Simulation summary

- 2H-aluminum nitride, -2.25% biaxial strain in the (11-20) plane, other dimensions held: LDA energy relative to the unstrained cell 17.80 meV/atom, mean in-plane stress, positive in tension -12.08 GPa
- MoAs2 (molybdenum diarsenide) (C2/m), -0.8% biaxial strain in the (001) plane: PET-MAD-S 1.6 (machine-learned potential) energy relative to the unstrained cell 1.674 meV/atom, mean in-plane stress, positive in tension -2.009 GPa